Computed values

| Formula | Space group | System | Theory | Remark | Result | measured |
|---|---|---|---|---|---|---|
| orthorhombic ordered Si0.5Ge0.5(010) slab | Amm2 | H-capped slab of thickness 5.9 Å | DFT-LDA | doubtful: it includes the strain energy of another functional's geometry | surface energy relative to the bulk and H2 molecules 0.188 J/m² | - |
| Cd3ZnS2Te2 | Cmm2 | - | GGA-PBEsol | - | density 5.431 g/cm³; mean distance to the nearest neighbour 2.506 Å; lattice constant a 8.507 Å; lattice constant b 8.626 Å; lattice constant c 6.016 Å; mean distance from S to its 4 nearest neighbours 2.517 Å | - |
| rhombohedral AlAg(11-20) slab | R-3m | thickness t = 8.8 Å | GGA-PBEsol | - | surface energy 1.07 J/m2 | - |
| orthorhombic ordered W0.5Mo0.5SeTe | Pmn2_1 | - | PET-OMat-S+D3(BJ) (machine-learned potential) | - | shear modulus (Hill average) 29.98 GPa; Young's modulus (Hill average) 75.69 GPa; Poisson's ratio (Hill average) 0.262 | - |
| hcp Cu(10-11) slab | - | thickness t = 7.9 Å | SCAN | doubtful: it includes the strain energy of another functional's geometry | surface energy 1.67 J/m2 | Cu (Fm-3m): mean surface energy = 1.7 J/m² (approximate, solid-vapour) |
| KNaGa2Te4 | I422 | - | PET-OMAD-S+D3(BJ) (machine-learned potential) | - | shear modulus (Hill average) 20.32 GPa; Young's modulus (Hill average) 48.93 GPa; elastic constant C11 48.37 GPa; elastic constant C12 22.00 GPa; elastic constant C13 8.38 GPa; elastic constant C33 74.61 GPa | - |
| AlPS3 | - | 2D sheet | GGA-PBEsol | - | work function 4.61 eV | - |
| Li2TiO3 | Immm | (010) surface, 3.9 Å film | GGA-PBEsol | - | electron affinity 2.68 eV | - |